DFT (r2SCAN) gives C_O near the interface of an a-SiO2 layer on a-InGaZnO4 (model #2) (d_int = 6.6 Å (in a-InGaZnO4, from interface #1)) (remark: one site in one model; one charge is only metastable; includes a wider rearrangement of the stack; an unsure charge correction; the same calculation in HSE06 missed its lab check) a thermodynamic transition level ε(+4/+3) relative to the valence band maximum of amorphous InGaZnO4 of 3.34 eV. HISS gives W on Ga's site with added H near the interface of amorphous Al2O3 on amorphous InGaZnO4 (0.5 Å into the amorphous InGaZnO4 from interface 1) (remark: one site in one model; one charge is only metastable; the glass itself may hold the carrier; the passivant doesn't stay bonded at the defect; includes a wider rearrangement of the stack; the same calculation in HSE06 missed its lab check) a thermodynamic transition level ε(+4/+3) relative to the valence band maximum of amorphous InGaZnO4 of 4.15 eV and a thermodynamic transition level ε(+4/+2) relative to the valence band maximum of amorphous InGaZnO4 of 3.62 eV.